Relaxed structures from a DFT study of a Ga vacancy near the interface of SiO2 on the polar faces of Al0.25Ga0.75N

They can include metastable forms and reference structures, such as a clean host or a free molecule. Learned potentials proposed many of the starting structures, and made any amorphous part.

A periodic cell (Al20Ga58H6N75O73Si33, charge +3), relaxed in r2SCAN:
265
Lattice="11.4786 0 0 -0.4415 11.4701 0 0.8757 -0.6175 24.9292" pbc="T T T"
N 2.293 8.819 0.435
N 8.474 7.154 0.506
N 4.606 11.044 0.61
N 9.383 4.135 0.707
N 3.273 5.696 0.727
N 0.142 6.433 0.7
N 5.403 7.899 0.7
N 1.867 0.398 0.848
N 6.22 4.865 0.763
N 7.203 1.879 0.903
N 1.012 3.375 0.852
N 10.741 9.54 0.851
N 7.758 10.294 0.877
N 10.351 1.115 0.959
N 4.114 2.673 0.96
Ga 8.007 5.383 1.245
Ga 1.902 7.018 1.246
Ga 10.273 7.689 1.222
Ga 4.073 9.271 1.198
Al 1.043 10.045 1.249
Ga 3.719 0.826 1.296
Ga 11.137 4.685 1.325
Ga 7.195 8.483 1.306
Ga 6.772 0.058 1.362
Al 0.58 1.634 1.445
Ga 8.993 2.373 1.413
Ga 2.763 3.955 1.415
Al 4.996 6.145 1.374
Al 9.469 10.83 1.429
Ga 5.886 3.148 1.508
N 10.251 7.696 3.223
N 4.081 9.199 3.227
N 1.079 9.962 3.196
N 3.696 0.832 3.289
N 0.608 1.622 3.326
N 11.146 4.669 3.292
N 8.008 5.425 3.259
N 4.978 6.193 3.29
N 1.946 6.989 3.262
N 7.135 8.457 3.283
N 9.422 10.767 3.327
N 6.752 0.065 3.352
N 8.947 2.383 3.386
N 5.881 3.181 3.446
N 2.779 3.974 3.366
Ga 10.768 9.471 3.842
Ga 1.923 0.3 3.865
Ga 10.309 1.099 3.903
Ga 4.079 2.627 3.927
Ga 1.004 3.416 3.936
Ga 9.37 4.197 3.911
Al 6.292 4.962 3.913
Al 3.232 5.725 3.899
Ga 0.143 6.459 3.861
Ga 8.496 7.192 3.881
Al 5.39 7.961 3.852
Al 2.355 8.733 3.867
Ga 7.645 10.239 3.899
Ga 4.527 10.988 3.892
Ga 7.183 1.857 3.969
N 1.904 0.31 5.835
N 6.293 4.965 5.836
N 3.2 5.728 5.825
N 5.378 7.997 5.79
N 2.372 8.707 5.814
N 10.748 9.479 5.819
N 10.297 1.082 5.87
N 4.064 2.622 5.892
N 0.957 3.42 5.89
N 9.412 4.195 5.889
N 0.151 6.425 5.866
N 8.497 7.206 5.866
N 7.6 10.27 5.934
N 4.541 10.974 5.882
N 7.157 1.825 5.983
Al 6.691 0.038 6.395
Ga 8.998 2.386 6.413
Ga 5.815 3.2 6.427
Al 1.891 6.956 6.414
Ga 7.136 8.433 6.447
Al 4.097 9.222 6.449
Ga 1.033 9.994 6.442
Ga 9.439 10.756 6.411
Ga 3.659 0.813 6.478
Ga 0.595 1.6 6.46
Ga 2.737 3.937 6.452
Al 11.153 4.677 6.454
Ga 8.051 5.431 6.525
Ga 4.964 6.226 6.505
Ga 10.276 7.713 6.456
N 1.89 6.926 8.33
N 6.699 0.057 8.362
N 0.598 1.547 8.424
N 8.959 2.351 8.399
N 2.771 3.889 8.41
N 11.133 4.633 8.361
N 10.23 7.744 8.426
N 4.152 9.188 8.372
N 1.026 10.047 8.421
N 9.408 10.738 8.435
N 3.637 0.86 8.454
N 5.813 3.202 8.468
N 7.999 5.408 8.511
N 5.029 6.218 8.534
N 7.102 8.446 8.508
Ga 7.153 1.879 8.57
Ga 7.612 10.244 8.631
Ga 0.083 6.438 8.928
Ga 2.351 8.722 8.924
Al 1.904 0.319 9.015
Ga 10.287 1.068 8.998
Al 4.06 2.643 8.961
Ga 0.99 3.361 9.028
Ga 9.379 4.14 9.041
Ga 3.228 5.66 9.029
Ga 8.491 7.204 9.133
Ga 10.762 9.488 9.098
Ga 4.503 10.983 9.082
Al 6.282 4.926 9.151
Al 5.38 7.984 9.177
N 3.993 2.684 10.826
N 10.287 1.055 10.92
N 11.575 6.464 10.861
N 2.336 8.619 10.862
N 1.905 0.331 10.953
N 0.913 3.276 10.999
N 9.379 4.044 10.982
N 3.149 5.68 11.036
N 4.401 10.939 10.989
N 6.274 4.92 11.132
N 8.495 7.206 11.083
N 10.821 9.525 11.1
N 7.361 1.511 11.216
Al 1.82 6.915 11.2
N 5.336 8.067 11.201
Ga 3.722 0.882 11.345
Ga 11.17 4.687 11.541
Al 0.575 1.492 11.57
Ga 1.19 9.994 11.602
Al 9.287 2.375 11.73
Ga 2.615 3.878 11.691
Ga 8.13 5.367 11.736
Al 3.893 9.323 11.679
Ga 5.401 3.415 11.848
Ga 4.873 6.256 11.83
Ga 10.309 7.699 11.775
Ga 9.612 10.817 11.765
N 6.853 0.757 11.857
Ga 7.154 8.302 11.927
O 7.818 10.228 12.057
O 2.571 9.756 13.091
O 11.727 0.896 13.187
O 5.268 2.191 13.15
H 2.799 3.761 13.2
O 11.415 5.173 13.261
H 10.457 7.85 13.291
O 9.286 1.924 13.376
O 8.738 5.254 13.414
O 4.994 5.949 13.624
O 7.495 8.507 13.744
Si 7.804 10.084 13.822
O 9.313 10.873 13.896
Si 10.394 0.991 14.115
Si 10.131 5.259 14.237
O 3.538 7.856 14.528
Si 3.014 9.374 14.668
Si 5.297 2.515 14.757
O 4.29 10.351 14.798
O 6.478 3.625 14.854
O 6.841 10.81 14.873
Si 4.201 6.429 14.974
O 3.804 2.948 15.159
O 10.2 3.957 15.176
O 2.945 5.417 15.222
O 10.18 6.564 15.215
O 5.687 1.213 15.602
O 10.772 1.463 15.59
Si 5.86 -0.379 15.688
O 1.21 3.333 15.682
Si 2.71 3.929 15.843
O 1.924 9.501 15.833
O 7.835 5.705 15.943
Si 11.146 3.009 16.059
Si 7.217 4.207 16.177
O 5.1 6.613 16.334
Si 9.029 6.773 16.329
O 8.714 8.381 16.473
O 10.973 9.755 16.656
O 8.226 3.105 16.779
Si 1 9.405 17.193
O 5.209 10.612 17.207
O 6.018 4.363 17.257
O 3.02 3.977 17.39
Si 9.522 9.497 17.361
O 10.702 3.175 17.607
O 8.592 10.82 17.587
Si 5.638 5.868 17.726
O 9.528 6.324 17.798
O 1.054 7.933 17.908
Si 9.146 3.069 18.127
O 1.52 10.533 18.246
O 6.972 6.413 18.515
Si 5.475 -0.414 18.792
Si 3.192 4.712 18.799
O 4.424 5.775 18.771
O 4.533 0.91 18.938
O 8.967 1.671 18.885
O 9.915 9.009 18.852
Si 8.527 0.128 18.964
Si 8.476 5.899 18.966
O 8.644 4.282 19.087
O 1.869 5.593 19.079
O 6.956 0.03 19.198
Si 1.396 7.123 19.307
O 4.508 9.768 19.656
Si 1.776 -0.314 19.754
O 3.529 3.471 19.759
O 2.173 1.249 19.864
Si 3.681 1.875 19.968
O 2.612 7.937 19.976
Si 10.022 9.915 20.207
O 11.293 10.901 20.206
O 8.92 6.599 20.339
O 11.596 6.961 20.306
O 8.744 10.883 20.258
Si 3.354 9.192 20.673
O 2.292 10.405 20.818
Si 10.217 7.2 21.105
O 4.444 1.849 21.387
O 10.075 8.796 21.355
O 5.783 -0.305 22.089
O 3.686 8.68 22.195
Si 5.263 1.135 22.556
O 10.136 6.491 22.597
O 1.591 7.293 23.205
O 6.142 8.62 23.195
O 5.335 4.146 23.252
O 11.472 4.255 23.308
O 6.456 1.902 23.362
O 10.159 1.894 23.414
O 8.774 4.112 23.408
O 2.737 4.67 23.352
O 7.392 6.231 23.401
O 1.519 0.863 23.505
O 4.668 6.583 23.536
Si 2.729 8.372 23.493
Ga 6.014 10.359 23.536
O 8.197 -0.57 23.607
O 8.714 8.309 23.592
O 4.106 0.684 23.69
Ga 7.012 3.682 23.715
Ga 1.182 5.565 23.656
Si 8.949 6.721 23.683
O 2.023 9.848 23.653
O 10.331 10.322 23.683
Si 10.196 3.444 23.808
Si 4.189 5.048 23.845
Si 6.14 7.206 23.841
Ga 11.259 0.577 23.887
Si 2.713 -0.061 24.002
Si 8.848 9.833 24.024
H 8.04 1.23 24.805
H 1.918 2.749 24.754
H 11.553 9.017 24.758
H 5.084 2.097 24.873

A periodic cell (Al20Ga58H6N75O73Si33, charge +2, net moment 1 μB), relaxed in r2SCAN:
265
Lattice="11.4786 0 0 -0.4415 11.4701 0 0.8757 -0.6175 24.9292" pbc="T T T"
N 2.293 8.806 0.429
N 8.479 7.14 0.49
N 4.611 11.029 0.582
N 9.39 4.119 0.688
N 6.229 4.853 0.749
N 3.283 5.683 0.708
N 0.149 6.414 0.688
N 5.408 7.891 0.676
N 1.868 0.382 0.849
N 1.021 3.359 0.839
N 10.743 9.523 0.835
N 10.359 1.103 0.939
N 7.212 1.866 0.879
N 7.763 10.287 0.851
N 4.124 2.659 0.95
Ga 8.017 5.37 1.24
Ga 1.909 6.998 1.241
Ga 10.279 7.673 1.216
Ga 4.081 9.26 1.192
Ga 6.776 0.047 1.345
Ga 3.728 0.81 1.286
Ga 11.145 4.667 1.318
Ga 7.202 8.474 1.292
Al 1.042 10.029 1.251
Al 0.584 1.62 1.443
Ga 8.999 2.357 1.405
Ga 2.773 3.94 1.404
Al 5.005 6.136 1.361
Al 9.474 10.817 1.414
Ga 5.898 3.131 1.499
N 8.022 5.407 3.242
N 1.959 6.967 3.243
N 10.261 7.677 3.206
N 4.095 9.181 3.209
N 1.09 9.941 3.184
N 6.764 0.047 3.317
N 3.712 0.81 3.272
N 0.618 1.603 3.316
N 2.793 3.955 3.349
N 11.157 4.649 3.277
N 4.992 6.175 3.272
N 7.147 8.438 3.252
N 9.436 10.751 3.299
N 8.957 2.362 3.37
N 5.897 3.159 3.43
Al 5.41 7.944 3.846
Ga 10.774 9.455 3.836
Ga 1.938 0.281 3.854
Ga 10.319 1.075 3.901
Ga 4.095 2.607 3.917
Ga 1.018 3.397 3.927
Ga 9.381 4.176 3.904
Al 6.306 4.94 3.9
Al 3.247 5.705 3.889
Ga 0.153 6.44 3.852
Ga 8.503 7.179 3.875
Al 2.369 8.713 3.855
Ga 7.657 10.222 3.887
Ga 4.551 10.97 3.888
Ga 7.195 1.827 3.966
N 1.93 0.287 5.814
N 6.311 4.935 5.813
N 3.218 5.703 5.807
N 0.17 6.402 5.845
N 8.509 7.192 5.846
N 5.404 7.975 5.772
N 2.391 8.68 5.791
N 10.762 9.459 5.798
N 10.313 1.059 5.855
N 4.085 2.597 5.875
N 0.978 3.4 5.872
N 9.428 4.174 5.873
N 7.622 10.247 5.865
N 4.576 10.949 5.867
N 7.174 1.788 5.97
Al 6.738 -0.017 6.424
Ga 0.616 1.574 6.439
Ga 9.011 2.362 6.403
Ga 5.839 3.17 6.418
Ga 2.759 3.911 6.444
Al 11.172 4.654 6.439
Al 1.91 6.931 6.403
Ga 10.29 7.691 6.437
Al 4.119 9.197 6.43
Ga 1.049 9.969 6.419
Ga 9.43 10.725 6.421
Ga 3.69 0.782 6.467
Ga 8.064 5.419 6.508
Ga 4.988 6.203 6.484
Ga 7.163 8.446 6.475
N 11.156 4.607 8.338
N 1.909 6.894 8.317
N 4.165 9.159 8.341
N 6.752 0.006 8.365
N 3.673 0.824 8.432
N 0.636 1.527 8.394
N 8.972 2.333 8.39
N 2.798 3.855 8.398
N 10.253 7.71 8.402
N 1.06 10.018 8.388
N 9.442 10.719 8.383
N 5.838 3.168 8.452
N 8.012 5.387 8.482
N 5.048 6.173 8.497
N 7.12 8.432 8.47
Ga 7.168 1.828 8.554
Ga 10.32 1.045 8.945
Al 4.087 2.602 8.95
Ga 0.1 6.407 8.924
Ga 2.375 8.694 8.909
Al 1.937 0.29 8.987
Ga 1.012 3.337 9.017
Ga 9.395 4.13 9.018
Ga 3.255 5.627 9.017
Ga 10.789 9.465 9.042
Ga 7.669 10.223 8.951
Al 6.304 4.893 9.139
Ga 8.497 7.189 9.101
Al 5.396 7.944 9.116
Ga 4.553 10.948 9.081
N 4.038 2.627 10.815
N 2.34 8.585 10.848
O 7.908 10.116 10.829
N 1.932 0.302 10.911
N 10.322 1.061 10.875
N 9.382 4.053 10.942
N 11.59 6.425 10.859
N 0.944 3.255 10.979
N 3.182 5.648 11.017
N 4.437 10.886 10.983
N 6.292 4.857 11.127
N 8.49 7.198 11.064
N 5.332 8.016 11.108
N 10.861 9.492 11.058
Al 1.841 6.875 11.172
Ga 3.756 0.82 11.327
Al 0.607 1.466 11.538
Ga 11.179 4.643 11.546
Ga 9.543 10.769 11.47
Ga 7.16 8.51 11.61
Al 3.915 9.275 11.625
Ga 1.204 9.977 11.581
Al 9.277 2.371 11.668
Ga 2.67 3.841 11.669
Ga 8.135 5.373 11.711
Ga 10.311 7.683 11.737
Ga 5.547 3.229 11.784
Ga 4.92 6.209 11.818
N 7.484 1.455 11.911
N 7.198 0.54 12.573
O 2.577 9.744 13.078
O 11.86 0.847 13.17
O 5.184 2.178 13.209
H 2.751 3.76 13.183
O 9.653 2.297 13.325
O 11.373 5.131 13.275
H 10.44 7.843 13.255
O 7.234 9.293 13.274
O 8.696 5.28 13.414
O 4.956 6.03 13.643
O 9.543 -0.281 13.679
Si 7.509 10.736 13.828
Si 10.522 1.14 14.015
Si 10.087 5.272 14.235
O 3.635 7.995 14.63
Si 3.005 9.47 14.67
Si 5.198 2.615 14.775
O 4.21 10.541 14.822
O 6.454 3.648 14.859
Si 4.202 6.519 15.002
O 3.727 3.142 15.103
O 10.138 6.611 15.186
O 6.763 11.08 15.18
O 10.138 4.062 15.297
O 2.887 5.585 15.286
O 10.827 1.524 15.539
O 1.161 3.478 15.729
Si 5.683 -0.199 15.824
O 5.464 1.383 15.777
O 1.887 9.57 15.825
Si 2.656 4.078 15.859
O 7.822 5.704 15.969
Si 11.114 3.068 16.081
Si 7.197 4.205 16.189
Si 9.023 6.771 16.338
O 5.116 6.63 16.366
O 8.678 8.371 16.498
O 10.935 9.774 16.66
O 8.186 3.082 16.795
Si 0.974 9.453 17.186
O 6.008 4.368 17.28
O 5.011 10.67 17.285
O 3.038 4.024 17.395
Si 9.487 9.498 17.365
O 10.67 3.13 17.639
O 8.564 10.821 17.605
Si 5.637 5.875 17.747
O 9.535 6.313 17.802
O 1.047 7.982 17.907
Si 9.111 3.05 18.141
O 1.475 10.579 18.257
O 6.975 6.419 18.532
Si 3.182 4.744 18.813
O 4.432 5.786 18.809
Si 5.404 -0.379 18.873
O 8.92 1.664 18.92
O 9.891 9.01 18.856
Si 8.486 0.119 18.978
O 4.49 0.953 19.043
Si 8.476 5.894 18.968
O 8.625 4.277 19.091
O 1.855 5.63 19.055
O 6.913 0.031 19.193
Si 1.378 7.155 19.296
O 4.473 9.79 19.724
Si 1.726 -0.292 19.776
O 3.462 3.504 19.795
O 2.116 1.27 19.924
Si 3.615 1.916 20.043
O 2.591 7.948 19.993
Si 9.984 9.914 20.212
O 11.238 10.923 20.212
O 8.917 6.592 20.343
O 11.581 6.975 20.292
O 8.689 10.859 20.272
Si 3.308 9.203 20.708
O 2.229 10.404 20.837
Si 10.21 7.2 21.105
O 10.06 8.794 21.356
O 4.374 1.895 21.464
O 5.781 -0.278 22.068
O 3.667 8.695 22.22
Si 5.245 1.142 22.575
O 10.142 6.484 22.59
O 5.351 4.159 23.224
O 1.588 7.277 23.199
O 6.145 8.611 23.157
O 11.476 4.243 23.285
O 2.747 4.661 23.331
O 6.443 1.905 23.373
O 10.172 1.884 23.386
O 8.78 4.098 23.387
O 7.395 6.222 23.384
O 1.529 0.851 23.491
O 4.667 6.583 23.52
Si 2.715 8.359 23.515
Ga 6.01 10.351 23.507
O 8.715 8.298 23.577
O 7.755 10.884 23.572
O 4.113 0.639 23.707
Ga 7.018 3.685 23.715
Ga 1.188 5.547 23.652
Si 8.952 6.711 23.676
O 1.992 9.83 23.664
O 10.33 10.317 23.656
Si 10.202 3.431 23.792
Si 4.197 5.044 23.828
Si 6.143 7.203 23.82
Ga 11.265 0.567 23.876
Si 2.706 -0.083 24.011
Si 8.849 9.825 24.004
H 1.925 2.728 24.742
H 11.562 8.998 24.743
H 8.05 1.223 24.781
H 5.105 2.085 24.866

A periodic cell (Al20Ga58H6N75O73Si33, charge +1), relaxed in r2SCAN:
265
Lattice="11.4786 0 0 -0.4415 11.4701 0 0.8757 -0.6175 24.9292" pbc="T T T"
N 2.309 8.815 0.432
N 8.496 7.146 0.499
N 4.627 11.038 0.602
N 9.406 4.13 0.695
N 6.242 4.862 0.749
N 3.294 5.69 0.728
N 0.162 6.426 0.707
N 5.423 7.897 0.698
N 1.888 0.393 0.841
N 10.763 9.539 0.848
N 10.376 1.105 0.941
N 7.228 1.874 0.882
N 4.135 2.668 0.945
N 1.033 3.369 0.851
N 7.787 10.294 0.863
Ga 10.296 7.688 1.235
Ga 4.094 9.268 1.211
Ga 3.743 0.823 1.307
Ga 11.158 4.678 1.341
Ga 8.03 5.375 1.255
Ga 1.924 7.012 1.263
Ga 7.22 8.482 1.312
Al 1.065 10.042 1.266
Ga 6.797 0.056 1.364
Ga 9.018 2.367 1.412
Ga 2.786 3.946 1.427
Al 5.019 6.14 1.381
Al 9.492 10.827 1.442
Al 0.601 1.628 1.452
Ga 5.908 3.142 1.5
N 10.276 7.699 3.224
N 4.105 9.197 3.221
N 1.105 9.963 3.199
N 6.778 0.061 3.327
N 3.721 0.833 3.281
N 0.631 1.62 3.323
N 11.171 4.668 3.294
N 8.036 5.423 3.254
N 5.006 6.191 3.287
N 1.972 6.99 3.262
N 7.161 8.456 3.275
N 9.45 10.77 3.325
N 8.979 2.382 3.364
N 5.908 3.181 3.419
N 2.807 3.973 3.364
Ga 1.951 0.305 3.885
Ga 10.333 1.103 3.928
Ga 4.117 2.629 3.944
Ga 9.395 4.189 3.931
Al 6.319 4.953 3.926
Al 3.26 5.723 3.912
Ga 0.167 6.458 3.879
Ga 8.52 7.191 3.895
Al 5.418 7.961 3.864
Al 2.381 8.737 3.883
Ga 10.792 9.476 3.865
Ga 7.67 10.243 3.913
Ga 4.557 10.992 3.902
Ga 7.212 1.857 3.968
Ga 1.033 3.412 3.952
N 1.937 0.32 5.837
N 6.325 4.957 5.83
N 3.228 5.733 5.822
N 5.408 8.001 5.788
N 2.401 8.715 5.817
N 10.778 9.489 5.831
N 10.325 1.09 5.878
N 7.191 1.82 5.919
N 4.106 2.627 5.885
N 0.992 3.423 5.891
N 9.442 4.191 5.89
N 0.181 6.431 5.865
N 8.527 7.21 5.866
N 7.632 10.274 5.911
N 4.572 10.979 5.866
Al 6.725 0.057 6.409
Al 1.924 6.962 6.429
Ga 9.46 10.768 6.438
Ga 3.699 0.824 6.501
Ga 0.625 1.605 6.49
Ga 8.994 2.378 6.457
Ga 5.875 3.175 6.482
Ga 2.779 3.935 6.47
Al 11.184 4.676 6.468
Ga 8.078 5.429 6.539
Ga 5 6.221 6.516
Ga 10.306 7.719 6.475
Ga 7.166 8.445 6.463
Al 4.132 9.233 6.466
Ga 1.065 10.011 6.469
N 6.716 0.035 8.309
N 1.922 6.943 8.333
N 0.644 1.557 8.44
N 8.99 2.355 8.399
N 5.86 3.197 8.444
N 2.808 3.899 8.412
N 11.178 4.649 8.361
N 10.267 7.758 8.435
N 4.181 9.199 8.377
N 1.061 10.076 8.437
N 3.683 0.877 8.45
N 8.033 5.419 8.508
N 5.061 6.226 8.52
N 7.136 8.451 8.506
N 9.428 10.756 8.452
Ga 7.623 10.261 8.662
Ga 7.201 1.816 8.851
Ga 2.383 8.741 8.938
Ga 10.323 1.101 9.032
Al 4.112 2.658 9.002
Ga 3.263 5.668 9.045
Ga 0.12 6.448 8.951
Al 1.971 0.352 9.07
Ga 1.033 3.373 9.06
Ga 9.419 4.141 9.05
Ga 8.522 7.21 9.143
Ga 10.792 9.512 9.114
Ga 4.544 11.009 9.128
Al 6.307 4.916 9.156
Al 5.407 7.988 9.181
N 6.766 1.84 10.713
N 3.986 2.746 10.847
N 10.333 1.11 10.95
N 0.143 6.503 10.883
N 2.349 8.655 10.87
N 1.985 0.381 10.989
N 0.952 3.304 11.017
N 9.467 4.121 10.968
N 3.182 5.714 11.033
N 4.428 10.949 11.013
N 6.284 4.931 11.116
N 8.524 7.245 11.092
N 10.831 9.566 11.106
Al 1.866 6.948 11.212
N 5.356 8.064 11.192
Ga 3.867 0.954 11.511
Ga 11.22 4.715 11.546
Al 0.629 1.516 11.603
Ga 1.217 10.058 11.609
N 7.446 2.26 11.678
Ga 2.689 3.895 11.7
Ga 8.132 5.364 11.697
Al 3.926 9.342 11.653
Ga 9.596 10.873 11.727
Al 9.291 2.443 11.777
Ga 5.643 3.168 11.773
Ga 4.934 6.2 11.816
Ga 10.337 7.735 11.778
Ga 7.16 8.347 11.901
O 7.774 10.355 12.024
O 5.01 1.942 13.112
O 2.556 9.773 13.109
O 11.854 0.84 13.222
H 2.717 3.876 13.222
O 11.372 5.157 13.293
H 10.502 7.867 13.295
O 9.527 2.046 13.428
O 8.677 5.184 13.404
O 4.996 6.026 13.644
O 7.524 8.594 13.706
Si 7.791 10.18 13.758
O 9.315 10.928 13.875
Si 10.511 0.993 14.119
Si 10.066 5.224 14.224
O 3.371 7.794 14.561
Si 5.141 2.365 14.686
Si 2.963 9.343 14.661
O 6.332 3.491 14.777
O 4.314 10.209 14.822
O 6.832 10.854 14.861
Si 4.158 6.427 14.969
O 3.68 2.837 15.155
O 10.133 3.98 15.246
O 10.067 6.556 15.18
O 2.962 5.36 15.259
O 5.555 1.135 15.63
O 10.824 1.437 15.628
O 1.137 3.377 15.717
Si 5.402 11.032 15.679
Si 2.665 3.88 15.845
O 1.875 9.53 15.834
O 7.719 5.64 15.89
Si 11.087 3.005 16.079
Si 7.086 4.131 16.077
O 5.042 6.653 16.344
Si 8.915 6.707 16.29
O 8.613 8.312 16.502
O 10.901 9.687 16.639
O 8.106 3.061 16.736
O 5.897 4.333 17.165
Si 0.941 9.376 17.171
O 5.216 10.553 17.209
Si 9.45 9.431 17.346
O 2.977 3.882 17.4
O 10.598 3.138 17.622
O 8.523 10.756 17.582
Si 5.568 5.834 17.684
O 9.435 6.228 17.748
O 1.024 7.901 17.886
Si 9.03 3.023 18.082
O 1.438 10.5 18.244
O 6.9 6.353 18.496
O 8.859 1.623 18.841
Si 3.145 4.651 18.786
O 4.371 5.718 18.752
O 9.872 8.968 18.842
Si 4.992 10.999 18.778
O 4.485 0.852 18.92
Si 8.399 5.831 18.935
Si 8.463 0.073 18.95
O 8.525 4.215 19.07
O 1.82 5.541 19.053
O 6.902 -0.038 19.236
Si 1.356 7.076 19.278
O 4.458 9.712 19.639
Si 1.729 -0.363 19.757
O 3.48 3.423 19.77
O 2.144 1.195 19.885
Si 3.653 1.825 19.961
O 2.574 7.872 19.967
Si 9.977 9.876 20.194
O 8.708 10.854 20.244
O 11.25 10.86 20.224
O 8.878 6.537 20.298
O 11.549 6.923 20.27
Si 3.314 9.13 20.66
O 2.245 10.336 20.805
Si 10.167 7.151 21.068
O 10.016 8.745 21.329
O 4.452 1.804 21.36
O 5.787 -0.335 22.094
O 3.676 8.63 22.175
Si 5.279 1.114 22.542
O 10.106 6.458 22.564
O 1.587 7.291 23.217
O 6.148 8.607 23.184
O 6.478 1.893 23.322
O 5.344 4.13 23.253
O 11.481 4.265 23.293
O 10.2 1.891 23.394
O 8.787 4.087 23.392
O 2.754 4.669 23.351
O 7.402 6.221 23.401
O 1.542 0.85 23.487
O 4.686 6.571 23.537
Si 2.739 8.359 23.5
Ga 6.03 10.346 23.547
O 8.729 8.3 23.59
O 2.059 9.847 23.635
O 10.348 10.315 23.64
O 7.774 10.883 23.585
O 4.122 0.689 23.68
Ga 7.026 3.67 23.716
Ga 1.199 5.559 23.674
Si 8.958 6.712 23.684
Si 10.216 3.438 23.802
Si 6.154 7.2 23.847
Ga 11.283 0.564 23.883
Si 4.205 5.039 23.854
Si 2.736 -0.065 24.002
Si 8.872 9.826 24.015
H 8.07 1.222 24.784
H 1.939 2.745 24.754
H 11.577 9.014 24.755
H 5.088 2.09 24.859
